| crystal | method | remark | activation barrier relative to the adsorbed reactant [eV] |
|---|---|---|---|
| reaction Al(N(CH3)2)(Cp)* → Al(Cp)* + N(CH3)2* on Al-terminated Al3Ti(110) | optB88-vdW//rev-vdW-DF2 | the same calculation in rev-vdW-DF2 missed its lab check | 0.95 |
| dissociation of adsorbed Rh(CH₂CHCH₂) into adsorbed Rh(CH₂CCH₂) and an adsorbed H atom on Si-terminated MnP-type RhSi(011) (axes b < a < c) | RPBE//rev-vdW-DF2 | the barrier may be too low, as DFT didn't follow the whole path | 1.41 |
| elementary step SiH₂CH₃(ad) → CH₃(ad) + SiH₂(ad) on HfSi(210) terminated by Si atoms (axis order b < c < a) | optB88-vdW//rev-vdW-DF2 | the same calculation in rev-vdW-DF2 missed its lab check; the barrier may be far too high, as the path may not begin at the reactant's lowest pose | 1.22 |
| reaction TaBr* → Ta* + Br* on N-terminated ε-TaN(10-11) | RPBE//rev-vdW-DF2 | - | 0.77 |